First-principles data

Calculations on an N atom (bonded to 2 C, and to W of the surface) of intact adsorbed pyridine on clean (110) surface of tungsten (adsorbed at an areal density of 0.88/nm²) with PBEsol ΔSCF on r²SCAN+rVV10 geometries (remark: not checked against measurements) yield a core-level N 1s binding-energy shift (relative to N bonded to 2 C in gaseous pyridine, after adding the adsorbate-free surface's work function) of -1.58 eV. With HSE06, we obtain for polar orthorhombic (Pca21) ZrO2 with Mg on 3.12% of the cation sites and Nb on 6.25% of the cation sites (stress-free, one quasi-random Zr29Nb2MgO64 cell, single domain, axis 1 the long one and 3 along the polarization as counted from fluorite) (remark: not checked against measurements) a C44 of 86 GPa, a C55 of 76 GPa and a C66 of 115 GPa.